- ilmenite KSbO$_3$, temperature: 300: Boltzmann equation in PET-MAD, on a structure that the potential relaxed and DFT didn't average lattice thermal conductivity at 300 K from the Boltzmann transport equation with a machine-learned potential 6.26 W/m·K, κ$_L$ along the highest-κ$_L$ direction (BTE, MLIP, 300 K) 7.90 W/m·K, LTC in the most thermally resistive direction at 300 K from the phonon Boltzmann equation with MLIP force constants 2.98 W/m·K, ratio of maximum to minimum directional lattice thermal conductivity at 300 K from the Boltzmann transport equation with a machine learning interatomic potential 2.65, average isotopically pure lattice thermal conductivity at 300 K (BTE, machine-learning potential) 6.30 W/m·K, mean frequency-normalised phonon linewidth at 300 K from MLIP-based Boltzmann transport 1.7 %